Computed values

crystal, space group, system, theory, remark, result, measured
FeSbS, P21/c, -, r2SCAN, -, formation energy from the elements -0.25 eV per atom, -
Na2ZrS3, C2/m, -, r2SCAN, -, calculated energy band gap 2.17 eV, -
silicon disulfide, P2₁/c, -, r2SCAN+rVV10, -, E_f(V_S) at the surface 2.38 eV, -
TiZn₂Ge, P4/mmm, (2 2 1) surface, r2SCAN, -, surface energy per unit area 1.23 J m-2, -
Zn₁₅SnGe₁₆As₈P₂₄, P1, (1 0 0) surface, r2SCAN, may be polar, surface energy per unit area 0.91 J m-2, -
ScIrAl₅, P4/mmm, (0 0 1) surface, r2SCAN, -, surface energy per unit area 1.51 J m-2, -
LiMnSiO4, Cmcm, -, r2SCAN, -, largest atom-resolved magnetic moment 3.25 μ_B; magnetisation μ0M 0.00 T; E(lowest non-FM order) − E(FM) -3 meV per magnetic atom, -
Li₄Cu₃Mn₃Sn₂O₁₆, Cm, -, r2SCAN+U, -, shear modulus μ 66 GPa; elastic modulus 173 GPa, -
TaNb₂B₄, Immm, (0 0 1) surface, r2SCAN, "on (001), next to Nb", DFT-r2SCAN energy of side-by-side H₂O dissociation products -3.05 eV, -
Gd₂₄ScGa₇O₄₈, Cm, -, r2SCAN, the magnetic order is undecided, magnetic moment 0.00 μ_B/atom, -
Rh6ZnIn5, Cmmm, -, r2SCAN, -, density 10.92 g cm⁻³; formation energy ΔEcp relative to the most competing phases -5 meV atom⁻¹; cohesive energy 4.36 eV per atom; DOS at the Fermi level 0.21 per eV per atom, -
Ag₂CdGeS₄, Pna2₁, -, r2SCAN+rVV10, -, formation energy from the elements -0.43 eV per atom, -
perovskite DyRhO₃, -, (1 2 1) surface, r2SCAN, -, surface energy per unit area 1.83 J m-2, -
HfNi4Pd, F-43m, -, PBEsol, -, density 11.61 g cm⁻³; formation energy ΔEcp relative to the most competing phases -29 meV atom⁻¹; DOS at the Fermi level 1.14 per eV per atom, -
Ta3V3C, Fd-3m, -, r2SCAN, -, mean atomic volume 14.2 A^3/atom, -
Nd₂W₂C₃, C2/m, -, r2SCAN, -, elongation of the equilibrium crystal shape 1.28; flatness of the crystal's equilibrium form 1.025; dominant facet family's share of the equilibrium crystal shape (ECS) area 50 %; average surface energy of the equilibrium crystal shape 1.68 J m-2; E_f of a 5 nm nanoparticle -0.059 eV per atom; particle sphericity from the Wulff construction 0.89, -
ilmenite zinc metastannate, -, -, r2SCAN, -, K0 170 GPa, -
boron oxide-I, -, -, r2SCAN, -, density 2.52 g cm⁻³; formation energy ΔEcp relative to the most competing phases -1284 meV atom⁻¹; cohesive energy 6.72 eV per atom, "density 2.56 g/cm³ (B2O3-I (hexagonal)), cohesive energy 6.4718 eV per atom (hexagonal, 0 K)"
LuGa₂₄Al₇N₃₂, P1, -, r2SCANh, -, magnetic moment 0.00 μ_B/atom, -
ZrPd₅Te, P4/mmm, (0 0 1) surface, RPBE, -, DFT (RPBE) adsorption energy for H* -0.17 eV; DFT (RPBE) adsorption energy for S* -0.501 eV; RPBE adsorption energy of H relative to that of S 0.33 eV, -
Sr₂Au₂Bi, P4/mbm, -, r2SCAN+rVV10, -, K0 50 GPa, -
La₂Zn₆Si₃, P6̄2m, -, r2SCAN, -, formation energy from the elements -0.48 eV per atom, -
La₁₂HfNi₂₃Rh₃₆, P6̄m2, -, r2SCAN, -, mean atomic volume 16.1 A^3/atom, -
AsSe2, C2, -, G0W0 from r2SCAN, -, calculated Eg^G₀W₀ 1.95 eV, -
LaRhCu, Imma, -, revTPSS, -, mean atomic volume 17.8 A^3/atom, -
La₆InSi₂, Immm, -, r2SCAN, the magnetic order is undecided, largest atom-resolved magnetic moment 0.08 μ_B; magnetisation μ0M 0.03 T; abs((N_↑ − N_↓)/(N_↑ + N_↓)) at EF 6 %; E(lowest non-FM order) − E(FM) 2 meV per magnetic atom, -
V₄Ru₅Zn, P4/mmm, -, r2SCAN, -, K0 244 GPa, -
Ca₆Ag₂Al, Immm, -, r2SCAN, -, K0 27 GPa, -
La₃ScO₆, R3̄, -, HSE06, -, calculated energy band gap 5.67 eV, -
defect chalcopyrite ZnGa2S4, I-4, start: r²SCAN, GW (G0W0 from r2SCAN), -, calculated energy band gap 3.98 eV, -
BaBS₃, P2₁/c, -, r2SCAN+rVV10, -, mean atomic volume 25.1 A^3/atom, -
Zr2GeAs3, P-4m2, -, r2SCAN, -, density 6.97 g cm⁻³; formation energy ΔEcp relative to the most competing phases 29 meV atom⁻¹; cohesive energy 4.87 eV per atom; DOS at the Fermi level 0.30 per eV per atom, -